DFT results

Compound, Symmetry, System, lab value, Theory, Computed smallest direct gap [eV]
AlCuSSe (0 1 0) surface, No. 9, 15.3 Å thick, -, HISS, 3.433
CsVCl6 (cesium vanadium chloride), No. 216, -, -, HISS, 2.637
CsCdInP2 (cesium cadmium indium phosphide), No. 12, "(1 0 0) slab, 6.8 Å thick", -, sX-LDA, 1.178
InGaF6 (indium gallium fluoride), No. 148, "(11-20) slab, 7.8 Å thick", -, HISS, 6.920
RbLi2F3 (rubidium lithium fluoride), No. 71, -, -, r2SCAN+SOC, 8.377
Tl2HgBr4 (thallium mercury bromide), No. 12, "(0 0 1) slab, 22.2 Å thick", -, HSE06, 3.050
Al2SiSe (1 1 0) surface, No. 122, 8.0 Å thick, -, PBEsol, 0.834
RbSb (rubidium antimonide), No. 19, "(0 0 1) slab, 19.1 Å thick", bulk RbSb (P212121): band gap 0.88 eV, sX-LDA, 0.859